DFT results

| Formula | Space group | System | Method | Result |
|---|---|---|---|---|
| HgInGaS4 | I-4 | - | r2SCAN+rVV10 | bulk modulus K 40 GPa |
| Ru3Si | P4/mmm | - | GGA-PBEsol | density 10.69 g/cm³; ΔE vs. competing phases 84 meV per atom; density of states at the Fermi level 0.66 per eV per atom |
| CaAcAl | P63/mmc | (11-20) surface | r²SCAN | work function 3.1 eV |
| Sc3TiN4 | Cmmm | (201) surface | the study of adsorption in HSE06+D4 (starting from r2SCAN's structures) | HSE06+D4 adsorption energy of oxygen 0.27 eV |